Z-phase NbCrN | RPBE (remark: doubtful: it includes the strain energy of another functional's geometry) | E_f -0.66 eV/atom
monoclinic ordered Si0.75Ge0.25O2 (space group C2), [010]–[001] shear strain: +3.38% | GGA-PBEsol | computed band gap 4.74 eV
Ba3Ti3O8 (space group C2/m), +2% uniaxial strain along [100], other dimensions held | GGA-PBE | DOS near EF (about ±0.4 eV) 0.310 states/eV per atom | degree of spin polarisation around EF 46.97 % | highest spin moment of any atom 0.528 μ_B | total energy per atom referenced to zero strain 3.588 meV atom⁻¹ | uniaxial tensile stress (negative in compression) 4.124 GPa
trigonal InGaAl2Se6 (space group P-3m1), +1.5% isotropic strain within the (10-10) plane | PBE+D3(BJ) | DOS near EF (about ±0.2 eV) 0.363 states/eV per atom | total energy per atom referenced to zero strain 1.384 meV atom⁻¹ | ⟨σ∥⟩ (tension positive) 0.741 GPa
trigonal Ga5AlAs5Bi (space group P3m1) | MACE-MPA-0 (machine-learned potential) (remark: without LO-TO splitting) | highest optical phonon frequency at Γ 327 1/cm
HfSn2S4Se2, free-standing 2D crystal, strained -2.4% along both in-plane axes | GGA-PBE (remark: doubtful) | electron affinity 5.57 eV
Si3CSn2 (space group P3m1) | GGA-PBEsol | DOS near EF (about ±0.2 eV) 0.324 states/eV per atom
WTiO4 (space group Cmmm), +1% uniaxial strain along [010] | GGA-PBEsol | cell length a 6.632 Å | unit-cell parameter b 6.926 Å | c 2.825 Å | volumetric mass density 7.568 g/cm3 | mean nearest-neighbor separation 1.977 Å | shortest Ti–neighbor distance in the first coordination shell 1.960 Å